DFT-HSE06 predicts that the scandium-germanium pair (ScGa–GeGa) in wurtzite GaN in #186 (remark: shallow levels aren't counted) has a charge state with the lowest formation energy at every EF in the gap of 1 e.

DFT-HSE06 gives a substitutional indium atom (InGe) in diamond-cubic Ge (remark: shallow levels aren't counted) a charge state with the lowest formation energy at every EF in the gap of -1 e.

DFT-HSE06 predicts that the zinc-silicon pair (ZnGa–SiGa) in zinc-blende GaAs in #216 (remark: shallow levels aren't counted) has a charge state with the lowest formation energy at every EF in the gap of 0 e.

DFT-HSE06 gives the gallium-arsenic pair (GaSi–AsSi) in diamond cubic Si (remark: shallow levels aren't counted) a charge state with the lowest formation energy at every EF in the gap of 0 e.